First-principles data

formula, space group, system, functional, density of states within about 0.4 eV of the Fermi energy [states/eV per atom]
Pt2 Sc1 Zn1, I4/mmm, "neutral Zn on the Sc site (ZnSc), cell size N_atoms = 32", DFT (PBEsol), 0.293